First-principles data

## Al$_3$PAs$_2$ in Imm2
r2SCAN results
compression modulus: 81 GPa

## HfTa$_3$CN$_3$ in Amm2
PET-OMat-S (machine-learned potential) results
compression modulus: 296 GPa